Calculated properties

When N_O (site 2 of 2) in Cr2O6SnZn (R3, #146) (1 in 24) is calculated with N12, the total spin moment ms of the cell is 23 μB and the largest local magnetic moment (spin contribution) is 2.781 μB.

When the (010) surface plane of ordered Mg0.2Cd0.4Zn0.4S (Cm, #8) (7.9 Å film) is calculated with HISS+SOC, the conduction band minimum below the vacuum level is 3.4 eV.

We ran GW (G₀W₀@r2SCAN) on CdHg3Te6Zn2 (Pm, #6) and found that its calculated largest gap near EF is 0.596 eV and its calculated gap between the highest occupied and lowest unoccupied levels is 0.596 eV.

When C3Cu2S3 (P-1, #2) is calculated with OFR2, the density of states within about 0.4 eV of the Fermi energy is 0.224 states/eV per atom.

When Cr_Sn in kesterite CZTSe (I-4, #82) (20% Cr) is calculated with r²SCAN, the cell length a is 5.669 Å, the unit-cell parameter c is 11.33 Å, the mean dopant–neighbour distance over the 4 closest atoms is 2.410 Å and the ΔV/V (per-atom volumes) is -1.505 %.

When an atomically thin sheet of Cl6Mg2Mn (C2/m, #12) (2 layers) is calculated with rVV10, the energy of cleavage is 0.2 J m⁻².

When ordered Cd1.5Hg0.5GeTe4 (C2, #5) is calculated with PET-MAD-S 1.6 (machine-learned potential), the aggregate shear-wave velocity VS is 1.439 km/s and the Debye temperature from elastic constants is 145.6 K.

We ran WC on Mg_Si in AlB2-type yttrium disilicide (1 in 16) and found that its density of states within about 0.4 eV of the Fermi energy is 0.475 states/eV per atom.

When a film with its surfaces parallel to the (10-10) planes of PdPt2Sr6 (about 13 Å thick (on the ordered crystal's own axes)) is calculated with MS-B86bl, the calculated band gap is 0.0 eV.

We ran PBEsol on S_Cl (site 2 of 2) in rubidium chloride (RbCl) (R3m, #160) (25% S) (remark: doubtful: differences from other cells or methods may come from unequal k-meshes, smearings or other settings) and found that its largest local magnetic moment (spin contribution) is 0.928 μB.

We ran RPA@r2SCAN on ordered Hf0.5Ti0.5NiSi0.75Ge0.25 (Cm, #8) and found that its mixing energy relative to HfTiNi2Si2 and HfTiNi2Ge2 in the R3m structure is 6.026 meV per atom.

We ran HSE06 on W_Sn (10-fold site) in AuNi2Sn4 (R-3m, #166) (1 in 16) and found that its density of states within about 0.4 eV of the Fermi energy is 0.300 states/eV per atom.

We ran PBEsol on a Rb atom occupying a K lattice site in K2HfTaO6 (potassium hafnium tantalum oxide) (Fm-3m, cubic) (1-in-8 replacement) and found that its substitution energy is 0.3 eV.

When the (11-20) surface plane of calcium zinc oxysulfide (CaZnOS) (P6_3mc, #186) (3.7 Å film) is calculated with r²SCAN, the conduction band minimum below the vacuum level is 2.1 eV.

We ran PBEsol on the (010) surface of RbCdGeAs2 (P-1) (15.6 Å film) and found that its conduction band minimum below the vacuum level is 2.9 eV.

When an atomically thin sheet of ordered W0.5Mo0.5S0.5Se1.5 is calculated with r²SCAN, the calculated largest gap near EF is 1.640 eV and the calculated gap between the highest occupied and lowest unoccupied levels is 1.640 eV.

When H2PdZr2 (I4/mmm, #139) is calculated with PET-MAD-S 1.6 (machine-learned potential), the ΔHf is -0.6 eV/atom.

When a film with its surfaces parallel to the (110) planes of AgMgY2 (about 10 Å thick, with Cu for the outermost Ag) is calculated with r²SCAN, the density of states within about 0.2 eV of the Fermi energy is 0.948 states/eV per atom.

When ordered Mg0.2Hg0.8Se (I-4m2, #119) is calculated with PBEsol, the GH is 14.09 GPa, the Hill-averaged Young's modulus is 38.65 GPa, the elastic stiffness constant C11 is 75.65 GPa, the elastic stiffness constant C12 is 32.55 GPa, the elastic stiffness constant C13 is 44.81 GPa and the elastic stiffness constant C33 is 57.51 GPa.

When Cd_Mg in CuIn4Mg (I4/mcm, #140) (1 in 4) is calculated with r²SCAN, the density of states within about 0.4 eV of the Fermi energy is 0.285 states/eV per atom.

When the (010) surface plane of double perovskite In2MnNiO6 (5.3 Å film) is calculated with HSEsol, the magnetization M is 0.5 μB/atom.

We ran PBEsol on Al3FeIr4 (P4/mmm, #123) and found that its density of states within about 0.4 eV of the Fermi energy is 0.640 states/eV per atom, its spin polarization around the Fermi energy is -64.00 % and its largest local magnetic moment (spin contribution) is 3.094 μB.

We ran LDA on the (001) surface plane of HgP2 (P4_32_12, #96) (9.8 Å film) (remark: doubtful: it includes the strain energy of another functional's geometry) and found that its γ_surf is 0.6 J m⁻².

We ran r²SCAN on the (10-10) surface of EuCdSn (P63mc) (4.2 Å film) and found that its calculated band gap is 0.0 eV.

We ran r²SCAN on neutral V_Se (site 5 of 6) in P2Se6TlY (P2_1, #4) (40-atom cell, from the pure elements) and found that its formation energy is 1.4 eV.

We ran r²SCAN on the (110) surface plane of AlCoRhZn (F-43m, #216) (8.2 Å film) and found that its density of states within about 0.2 eV of the Fermi energy is 0.411 states/eV per atom and its largest local magnetic moment (spin contribution) is 1.658 μB.

We ran LDA on an atomically thin sheet of antimony phosphide (SbP) (P-1, #2) (2 layers) (remark: doubtful) and found that its work function Φ is 4.7 eV.

We ran HSE06 on Ba3Si4Zn4 (Immm, #71) and found that its density of states within about 0.4 eV of the Fermi energy is 0.224 states/eV per atom.

We ran MS-PBEl on Bi substituting for Cu in CuAl2O4 (Fd-3m) (1 in 4) and found that its density of states within about 0.4 eV of the Fermi energy is 0.249 states/eV per atom, its spin polarization around the Fermi energy is -91.00 %, its total spin moment ms of the cell is 2 μB and its largest local magnetic moment (spin contribution) is 0.634 μB.

We ran HSE06 on Ni2TaZn (P4/mmm, #123) and found that its Debye temperature from elastic constants is 365.0 K.

We ran PBEsol on Ge_Bi (site 1 of 2) in Bi4O11V2 (P-1, #2) (1 in 8) and found that its total spin moment ms of the cell is 1 μB and its largest local magnetic moment (spin contribution) is 0.337 μB.

When the (101) surface plane of NaPoSe2 (I4_1/amd, #141) (10.7 Å film) is calculated with r2SCAN+D3(BJ)+SOC (remark: doubtful: it includes the strain energy of another functional's geometry), the γ_surf is 0.4 J m⁻².